First-principles data

When neutral Ta(Nb) in Nb2Rh3Ta (No. 123) (24-atom supercell, referenced to the pure elements) is calculated with r²SCAN, the formation enthalpy is -0.08 eV.

When neutral Vac(Ta) (11-fold site) in Al3Ta5 (No. 69) (supercell size: 32 atoms, chemical potential limit: Al-rich) is calculated with rev-vdW-DF2 (remark: doubtful: it includes the strain energy of another functional's geometry), the formation enthalpy is 2.50 eV.